Calculated properties

HSE06 ΔSCF on r2SCAN+rVV10 geometries predicts that an N atom (in C10H18HfNO; bonded to 2 C and Hf) of the adsorbed product of the step O-Hf(C5H5)(NMe2)2* + iPrOH → O-Hf(C5H5)(NMe2)(OiPr)* + HNMe2 (earlier: HfCp(NMe2)3 binds at O-H and loses NMe2 as HNMe2) on (101)-oriented α-cristobalite SiO2 with a single-silanol surface concentration of 4.9 × 10¹⁴ cm⁻² (coverage 0.61 per nm²) (remark: not checked against measurements; the product may have lower forms) has a core-level N 1s binding-energy shift (relative to N bonded to 2 C and Hf in gaseous HfCp(NMe2)3) of 0.24 eV.